First-principles data

We ran PBE0-D3(BJ) on r²SCAN+rVV10 geometries on the reaction Si-N + H2 → Si-H + H-N of one molecule with one Si-N bond in Si4O5N2 in the amorphous state (mean value for 3 representative bonds) (remark: the same calculation in r2SCAN+rVV10 missed its lab check on reaction energies; a learned potential made the glass; at some sites the attacked bond doesn't fully break) and found that its product-state energy with the free molecule plus empty glass as the zero of energy (negative = more stable) is 1.31 eV.
We ran HSEsol on Al on Si's site next to As on Si's site in alpha-quartz SiO2 [P3221] (in its lowest form at each charge) (remark: the pair may not be bound; not checked against measurements) and found that its P_min (q = -2, EF at VBM), lowest principal value of the elastic dipole tensor Pij (P > 0 for expansion) is -1.6 eV, its P2 (principal elastic dipole components ordered P1 ≤ P2 ≤ P3, positive = expansive), q = -2, EF = E_VBM is 2.9 eV and its highest elastic dipole principal value for the defect with charge -2, Fermi level at the top of the valence band (expansion positive) is 14.3 eV.
When Sn on C's site in 3C-SiC [F-43m] (charge +2, 2 unpaired electrons, no free-carrier scattering, 1e20 defects/cm³) is calculated with PBEsol (partly with r²SCAN force constants) + T-matrix and Boltzmann transport (remark: the same calculation in r2SCAN missed its lab check on dopants that give free carriers; the defect's scattering is probably a little low; leaves out scattering by the defect's spin or reorientation; may not be converged in the phonon mesh; rough, as its electronic state depends on the k-points), the loss of lattice thermal conductivity (LTC) at 300 K is 71 % and the added lattice thermal resistivity Δ(1/κL) at 300 K is 5.1 m K/kW.
We ran harmonic transition-state theory on rev-vdW-DF2 on the reaction SiCl4* → SiCl3* + Cl* on Si-terminated MnP-type RhSi(011) (axes b < a < c) precovered with 3.8 CH2CHCH2 per nm² (periodic surface cell of 1.58 square nanometres) (remark: this method missed its lab check on clean surfaces' barriers; the layer rearranges into a lower form than its reference; counts from the reactant's rearranged layer; the top may be too high, as its layer is in a higher form than the reactant's; the barrier may be too low, as DFT didn't follow the whole path; may be too fast, as any rise to the separated fragments isn't counted) and found that its log10 of the forward rate coefficient in s⁻¹ at 200 °C is -7.7, its log10 of the forward rate coefficient in s⁻¹ at 300 °C is -4.0 and its log10 of the forward rate coefficient in s⁻¹ at 400 °C is -1.3.
When a Si atom (bonded to 1 H at 1.74 Å and 3 C at 1.81 to 1.86 Å; bonded to the added H; 1.4 Å into the 4H-SiC from the interface) at interstitial H (charge +1; 2.9 Å into the 4H-SiC from the interface) in a stack of SiO2 on 4H-SiC(1-100) is calculated with HSE06 ΔSCF (remark: atoms' shifts narrowly missed their lab check; one small model of the interface; the frozen core made Si's shifts 12% too large in test molecules), the Si 2p binding energy shift with respect to the average in the interior of defect-free 4H-SiC is 1.81 eV.
We ran HSE on the Cu-Li pair (Cu_Zn–Li_Zn) in wurtzite zinc oxide [P6_3mc, no. 186] (charge -1, spin 1/2, about Cs symmetry, nucleus: O with 3 Zn at 1.96 to 1.97 Å and 1 Cu at 2.01 Å, 2.01 Å from the atom with the most spin, mean of 2 alike) and found that its Fermi contact hyperfine coupling a_iso of ¹⁷O is -11.5 MHz, its anisotropic part b of the ¹⁷O hyperfine interaction (A∥ = a_iso + 2b) is -5.97 MHz, its N↑ − N↓ in the atom's Voronoi cell is 0.030 electrons, its s-orbital spin population in the atom's PAW sphere is 0.002 electrons and its p-orbital spin population in the atom's PAW sphere is 0.026 electrons.
When a Ti-for-Al substitution (Ti_Al) in 2H-aluminum nitride (charge -1, spin 1, about C3v symmetry, nucleus: Al with 4 N at 1.85 to 1.92 Å, 2.93 Å from the atom with the most spin, mean of 3 alike) is calculated with DD-PBE0 on HSE06 geometries, the N↑ − N↓ in the atom's Voronoi cell is 0.020 electrons.
When an O atom (bonded to 3 In and 1 Ga; 3.28 Å from the defect) at an O vacancy (charge 0; the missing O was bonded to 3 In; nearest metals In at 1.7 Å, In at 2.0 Å, In at 2.2 Å, In at 3.2 Å and In at 3.3 Å) in amorphous In-Ga oxide (In:Ga = 2:1) is calculated with LAK on r²SCAN geometries (remark: such values missed their lab check; a learned potential made the glass), the ¹⁷O NMR quadrupolar coupling parameter C_Q is 3.31 MHz.